Computed values

## SiC (polytype 4H, P63mc) with 7.6×10²⁰ cm⁻³ of Ti impurities at 1.56% occupancy of the Si sublattice, r2SCAN cell dimensions of the dopant-free crystal, periodic neutral dopants, k site 4-fold coordinated by C, local point group 3m, spin-orbit effects excluded
HSE06 on r²SCAN geometries results
remark: not checked against measurements; another form is close in energy, and other methods may prefer it
Ti d second-lowest conduction-band level, mean energy relative to the valence band maximum: 4.32 eV
E_min − E_VBM of the second-lowest Ti d level in the conduction band: 4.31 eV
top of the second-lowest Ti d level in the conduction band above the valence band edge: 4.33 eV
occupancy of the next-lowest Ti d level in the conduction band: 0.0 %
Ti site projection of the second Ti d-derived level from the bottom of those in the conduction band: 44 %